First-principles data

bare W(110) versus amorphous Si3N4 with surface densities of 4.3 nm⁻² NH2 and 4.3 nm⁻² NH, initial uptake of MoCl5 after the inhibitor isopropanol (100 Pa; a layer with a one-molecule gap in each cell wherever it stays), precursor supplied at 10 Pa by transition-state theory on rev-vdW-DF2//r2SCAN+rVV10 (no better than guessing on published processes) (remark: this method missed its lab check on sticking probabilities; first steps on ideal surfaces, not a film's selectivity; one patch of a glass that a learned potential made; the slab has a lower form; this approach missed its lab check on selectivity; uptake on Si3N4 is rough; uptake on W(110) is rough) → log10 of the uptake rate on W(110) over that on Si3N4 (250 °C) 0.0, log10 of the uptake rate on W(110) over that on Si3N4 (400 °C) 0.5